Simulation summary

Formula  Space group  Case  Functional  Remark  Highest optical phonon frequency at Γ [cm-1]
H4PtSr2  I4/mmm  (001) biaxial strain, ε = -2%  DFT-r2SCAN  without LO-TO splitting  2061